DFT results

fluorinated β-Ga<sub>2</sub>O<sub>3</sub>(010) with 11.6 F/nm², ligand transfer F* + Si(CH3)4 → CH3* + SiF(CH3)3, which hands CH3 to a top Ga atom (originally bonded to 3 F and 2 O), periodic surface cell, 1.37 nm² in area by HSE06-D3(BJ)//r2SCAN+rVV10 (remark: r2SCAN+rVV10 missed its lab check on barriers; a lower path may exist; the surface is metastable, as it has a lower form) → activation energy E<sub>a</sub>, referenced to the adsorbed state 0.68 eV, ΔE<sub>TS</sub> (relative to the separated reactants) -0.16 eV, reverse reaction barrier with the products still adsorbed 1.39 eV
beta-Si<sub>3</sub>N<sub>4</sub>, V_N, N site at Wyckoff 2c (3-fold axis), q = +1, without phonon–carrier scattering, defect density 1e20 cm⁻³, orientational average by r2SCAN + T-matrix and Boltzmann transport (remark: this method missed its lab check on dopants that give free carriers; the defect's scattering is probably a little low; this method makes the pure crystal's conductivity far too high; a defect's relative effect may be much too large; a lower structure may have been missed; this charge state may not be the stable one) → relative lowering of the 300 K lattice thermal conductivity 49 %
the reaction HCOOH* + F* → HCOO* + HF* on Ir(211) by harmonic transition-state theory on optB88-vdW//rev-vdW-DF2 (remark: the same calculation in rev-vdW-DF2 missed its lab check on barriers; a lower minimum than the products' lies just after the saddle; the saddle is mainly another motion than the bond's breaking) → log10 of the reverse rate constant in s⁻¹ at 300 °C, per site at unit coverages 8.2
amorphous In-Ga oxide (In:Ga = 1:1), O vacancy (charge +1; the missing O was bonded to 3 Ga; nearest metals Ga at 1.8 Å, Ga at 2.5 Å, Ga at 2.7 Å, In at 3.0 Å and Ga at 3.3 Å) by LAK on r2SCAN geometries (remark: not checked against measurements; a learned potential made the glass; it may ionize in a larger cell; this form is never the stable one in HSE06) → standard deviation of the full EPR spectrum due to In, Ga and H hyperfine splittings 99.6 mT, standard deviation of the complete electron paramagnetic resonance line shape from hyperfine coupling to all indium, gallium and hydrogen nuclei but the single largest contributor 31.5 mT, spin participation number divided by the number of atoms in the cell (N ≈ 180) 0.036
clean GaN(10-10) surface with an adsorbed Cu_6 cluster, prior to any reaction with the substrate by DFT-PBEsol (remark: the same calculation in r2SCAN+rVV10 missed its lab check) → energy of the heaped or upright form less the flat-lying form 0.02 eV
InGaZnO<sub>4</sub> (amorphous, low density, 4.75 g/cm³), O atom (of a hydroxyl; neighbours Ga at 1.93 Å (which has 4 O), Zn at 2.18 Å (4 O); H at 0.975 Å; 0.98 Å from the defect) at interstitial H (charge +1; as a hydroxyl; nearest metals Ga at 2.4 Å, Zn at 2.5 Å, Zn at 2.7 Å, Zn at 2.7 Å and Zn at 3.2 Å) by LAK with a full core hole on r2SCAN geometries (remark: such values missed their lab check; a learned potential made the glass) → defect-induced shift of the same atom's O K-edge onset 1.55 eV, shift in the center of gravity of the O K-edge absorption relative to the same atom without the defect 0.71 eV
loss of Cl⁻ from Cl<sub>2</sub>O on gas-phase electron attachment to leave neutral ClO by r2SCAN-D4//ωB97X-D3(BJ) (remark: not checked against measurements) → 0 K thermochemical threshold energy -2.24 eV
one Mn adatom on free-standing monolayer h-BN with a tetravacancy (one N and its three neighbours removed) whose 6 rim atoms each hold one H by HSE06+rVV10 on r2SCAN+rVV10 geometries (remark: the same calculation in r2SCAN+rVV10 missed its lab check) → E<sub>ads</sub> at the most favorable site, referenced to the isolated atom, positive for binding 0.23 eV, ΔE<sub>TS</sub> for atom permeation, referenced to the gas-phase atom 1.33 eV, energy at the most stable site relative to an adatom on the pristine sheet -0.05 eV, energy of the penetration transition state referenced to the adatom on the pristine sheet 1.51 eV
a free-standing (001) film of 3 cation layers cut from polar orthorhombic (Pca21) Hf0.5Zr0.5O2, polar axis c, Hf and Zr in alternate planes, bare by r2SCAN on r2SCAN+rVV10 geometries (remark: not checked against measurements; it may have no barrier to the lower form; only metastable) → vacuum-level shift on going from the negatively to the positively polarised face -2.40 eV
amorphous HfO<sub>2</sub> on an amorphous InGaZnO<sub>4</sub> substrate, Hf atom (bonded to 6 O at 1.98 to 2.43 Å and 1 F at 2.29 Å; bonded to the added F; 2.2 Å into the amorphous HfO2 from the interface) at an O vacancy with added 2 F (charge 0; 0.8 Å into the amorphous HfO2 from the interface) in a stack by PBEsol ΔSCF on HSE06 geometries (remark: atoms' shifts narrowly missed their lab check; one small model of the interface; includes a wider rearrangement of the stack; atoms move off their sites; the frozen core made Hf's shifts 21% too large in test molecules) → Hf 4f core-level shift with respect to the mean binding energy in the interior of a-HfO<sub>2</sub> without the defect -0.16 eV, Hf 4f core-level shift in the initial-state approximation, relative to the average for atoms inside the amorphous HfO<sub>2</sub> in the absence of the defect -0.23 eV, core-hole screening part of the hafnium 4f XPS peak shift from the mean position inside the defect-free amorphous HfO<sub>2</sub> layer 0.07 eV
Ru(0001) surface, no adsorbates or surface termination groups, reaction C5H5* + H* → CpH (ligand's removal by adsorbed hydrogen; following CpH → C5H5* + H*), slab model with a 1.01 nm² lateral cell by r2SCAN+rVV10 → QTAIM (Bader) charge of the reacting H atom at the transition state -0.04 e
wurtzite CoO(0001) with 5.7 bridging OH per nm² (a model of cobalt's native oxide), reaction Hf(OiPr)4 → Hf(OiPr)3* + OiPr* (Hf(OiPr)4 = tetraisopropoxohafnium), 1.40 nm² cell by r2SCAN+rVV10 (remark: the saddle may be that of another motion) → Hf–O separation at the saddle point for the bond that forms 2.23 Å, O–Co separation at the saddle point for the bond that forms 1.86 Å, d<sub>TS</sub>(Hf–O) of the bond cleaved in the reaction 4.33 Å, lower bound on the imaginary frequency along the reaction coordinate at the transition state 79 cm⁻¹
reactant complex of the gas-phase reaction HfCp2Cl2 + Si(NH2)3 → HfCp2Cl + SiCl(NH2)3, doublet; second reactant: a molecular model of a K centre, which is a threefold Si with an unpaired electron; surface modeled: silicon nitride by ωB97M-V//ωB97X-D3(BJ) (remark: not checked against measurements; strong spin-orbit coupling is left out) → 298 K enthalpy referenced to the isolated reactants -20.6 kJ mol⁻¹
reaction Ti(N(CH3)2)(NH3)(Cp)* → Ti(NH3)(Cp)* + N(CH3)2* on N/Ti-terminated TiN(100) by r2SCAN+rVV10//rev-vdW-DF2 (remark: the same calculation in rev-vdW-DF2 missed its lab check; a lower path, on which other bonds change too, may exist) → activation barrier relative to the adsorbed reactant 1.42 eV
aqueous cleavage of the Si-Si bond of SiH(OSiH3)(SiH3)-SiH3 (a cluster model of silicon's native oxide) by HF, explicit solvation by 3 further H2O, 1 mol dm⁻³ etchant, by an associative mechanism by ωB97M-V/SMD//B3LYP-D4 (remark: this method missed its lab check) → reactant complex (RC) electronic energy relative to infinitely separated reactants -20.3 kJ mol⁻¹, E<sub>el</sub>(TS1) − E<sub>el</sub>(separated reactants) for Si–F bond formation with 2 H transfers -4.4 kJ mol⁻¹, electronic energy of the adduct intermediate relative to the separated reactants -12.1 kJ mol⁻¹, electronic energy of the second transition state relative to the separated reactants (Si-Si breaks and 2 H transfers) 37.8 kJ/mol, electronic energy of the post-reaction complex with respect to the separated reactants -129.4 kJ mol⁻¹
silicon (100) surface in the 2×1 reconstruction with one fluorine atom at each end of every dimer, etch step (*Si)2(*SiF)SiF + HF(g) → (*Si)(*SiF)SiF2 + *SiH (HF breaking the Si-Si back bond; doped with P; P in place of a subsurface Si, two bonds from the site), simulation box with 1.18 nm² in-plane area by RPBE//r2SCAN+rVV10 (remark: not checked against measurements; a state is metallic, and so sensitive to the k-mesh; for very heavy doping, and the dopant's effect is uncertain by about 0.1 eV) → energy change on forming the product from the separated reactants -0.08 eV
wurtzite Al0.75Sc0.25N with La on 8.33% of the cation sites, (0001) film at +2% biaxial strain, one quasi-random Al32Sc12La4N48 cell by DFT-PBEsol (remark: not checked against measurements) → lattice parameter a 3.363 Å, c lattice parameter 4.955 Å
InGaZnO4 (R3m) with Sn on 11.1% of the Zn sites (1.4×10²¹ cm⁻³), crystal with Ga and Zn in separate layers, periodic array of neutral dopants, at the undoped r2SCAN lattice by DFT-r2SCAN (remark: not checked against measurements) → mean lattice strain Δa/a on cell relaxation 0.589 %, relative change in lattice parameter c on relaxing the cell 1.099 %, linear strain transverse to c on releasing the cell constraint 0.335 %, lattice strain Δa/a<sub>0</sub> normalised by the number of dopant atoms per unit volume 4.32 Å3, calculated strain-induced band-gap shift (dopant lattice strain only) -0.081 eV
polar orthorhombic HfO<sub>2</sub> (space group 29) with cation-site Nd at 12.5% and compensating O vacancies on 3.12% of the O sublattice, fully relaxed Hf<sub>28</sub>Nd<sub>4</sub>O<sub>62</sub> supercell, one special quasi-random structure by DFT-PBEsol (remark: not checked against measurements; the polar phase is strongly distorted) → bulk modulus (Voigt–Reuss–Hill average) 194 GPa, G<sub>H</sub> 87 GPa
gas-phase dissociative ionization e⁻ + Nb(NtBu)F3 → NbF3 + NtBu⁺ (rearranged) + 2 e⁻ by r2SCAN-D4//ωB97X-D3(BJ) (remark: not checked against measurements; a ground state's spin is unsure) → 0 K thermochemical threshold energy 11.51 eV
the gas-phase dissociative ionization e⁻ + MoO2EtCl → Mo(O)EtCl⁺ + O + 2 e⁻ by ωB97M-V//ωB97X-D3(BJ) (remark: not checked against measurements) → 0 K thermochemical threshold energy 13.78 eV
amorphous Ga-Zn-O with Ga:Zn = 1:2, O atom (neighbours Ga at 1.79 Å (which has 3 O), Zn at 1.94 Å (4 O), Zn at 1.96 Å (4 O); 3.13 Å from the defect) at an O vacancy (charge +1; the missing O was bonded to 1 Ga and 2 Zn; nearest metals Ga at 1.9 Å, Zn at 2.2 Å, Zn at 2.3 Å, Zn at 3.3 Å and Zn at 3.4 Å) by DFT-r2SCAN (remark: not checked against measurements; a learned potential made the glass; this form is never the stable one in HSE06) → ¹⁷O a<sub>iso</sub> -41.1 MHz, ¹⁷O hyperfine principal value (smallest in magnitude) -31.6 MHz, ¹⁷O hyperfine coupling A<sub>yy</sub> (intermediate-magnitude principal value) -31.9 MHz, ¹⁷O hyperfine principal value (largest in magnitude) -59.8 MHz
Ca/W co-doped tetragonal ZrO<sub>2</sub> (P42/nmc) with 6.25% Ca and 6.25% W on the cation sites, fully relaxed Zr<sub>28</sub>Ca<sub>2</sub>W<sub>2</sub>O<sub>64</sub> supercell, one special quasi-random structure by DFT-HSE06 (remark: the same calculation in r2SCAN+rVV10 missed its lab check; the tetragonal cell is distorted, and is tetragonal only on average) → mean static relative permittivity at constant strain 44.0, lowest principal clamped static permittivity ε^S 21.5, intermediate principal low-frequency dielectric constant at constant strain, ionic plus electronic 47.2, maximum principal static dielectric constant, strain-clamped 63.2
gas-phase reaction Ga(NiPr2)3 → Ga(NiPr2)2 + NiPr2 by a collision-limit estimate on PBE0-D3(BJ) (remark: not checked against measurements) → upper bound on log10(k∞/s⁻¹) at 200 °C -8.0, upper bound on log10(k∞/s⁻¹) at 300 °C -2.8, upper bound on log10(k∞/s⁻¹) at 400 °C 0.8
AlH(N(CH3)3) adsorbed on Al/Co-terminated CoAl(110) by rev-vdW-DF2 → net Bader charge of the adsorbate 0.95 e, adsorption-induced work function change at a coverage of one adsorbate per 0.91 nm² -2.52 eV, wavenumber of the stiffest harmonic adsorbate mode 3042 cm⁻¹
gas-phase reaction La(NEtMe)3 + NH3 → La(NH2)(NEtMe)2 + HNEtMe by CCSD(T)//PBE0-D3(BJ) (remark: not checked against measurements; the saddle lies below the separated products; the reactants first form a complex; the barrier from the reactants' complex may be much higher) → H<sub>TS</sub> − ΣH(separated reactants) at 298 K, one step -39.4 kJ mol⁻¹
splitting of Mo(PF<sub>2</sub>)<sub>2</sub>(PF<sub>3</sub>)<sub>2</sub>* into co-products Mo(PF<sub>2</sub>)(PF<sub>3</sub>)<sub>2</sub>* and PF<sub>2</sub>* on the (110) face of molybdenum by harmonic transition-state theory on RPBE//rev-vdW-DF2 (remark: an earlier saddle may be higher) → lg(k<sub>fwd</sub>/s⁻¹) at 200 °C 6.5, lg(k<sub>fwd</sub>/s⁻¹) at 300 °C 7.6, lg(k<sub>fwd</sub>/s⁻¹) at 400 °C 8.3, log10 of the reverse rate constant in s⁻¹ at 300 °C, per site at unit coverages 7.9
CuAu-type NbIr, cell and coordinates from the r²SCAN meta-GGA by r2SCAN + Boltzmann transport with a constant mean free path (remark: this method missed its lab check; the lattice has imaginary phonons at 295 K in one or more functionals) → Hall carrier density at 295 K from the absolute value of the average Hall coefficient 8.79 ×10²² cm⁻³, Hall mobility per nm of mean free path at 295 K 1.21 cm²/(V s)
4H-SiC (P63mc), Ga on Si's site, 4H polytype, hexagonal (h) Si site, charge -1, no free-carrier scattering, 1e20 defects/cm³, averaged over directions by r2SCAN + T-matrix and Boltzmann transport (remark: this method missed its lab check on dopants that give free carriers; the defect's scattering is probably a little low) → relative lowering of the 300 K lattice thermal conductivity 50 %, defect-induced thermal resistivity at room temperature 2.3 m K/kW
amorphous In-Ga-Zn-O (In:Ga:Zn = 2:3:1), O atom (bonded to 2 In, 1 Ga and 1 Zn at 1.96 to 2.31 Å), quenched, defect-free, sample ID 2 by HSE06 on r2SCAN geometries (remark: such values missed their lab check; a learned potential made the glass) → ¹⁷O quadrupole coupling constant (C_Q) 2.95 MHz
O_i in a-In-Ga-O (In:Ga = 3:1), at a site where it rests at charge 0 as a peroxide ion, with O bonded to In at 2.12 Å, In at 2.13 Å, In at 2.63 Å, and O bonded to In at 2.16 Å, In at 2.41 Å, In at 2.54 Å by DFT-HSE06 (remark: a learned potential made the glass; not checked against measurements, and a related check on crystals missed; the RPA puts such levels lower in energy; one site in one model) → (2−/0) transition level below the conduction band 0.51 eV
C (Fd-3m), As on C's site next to a vacancy of C, charge 0, spin 1/2, about C2h symmetry, nucleus: C with 4 C at 1.54 to 1.56 Å, 2.47 Å from the atom with the most spin, mean of 4 alike by DD-PBE0 on HSE06 geometries → ¹³C isotropic hyperfine parameter a<sub>iso</sub> 6.10 MHz, anisotropic ¹³C HFC A<sub>aniso</sub> (A∥ = A<sub>iso</sub> + 2A_aniso) 1.78 MHz, spin-up minus spin-down electron count in the atom's Voronoi cell 0.012 electrons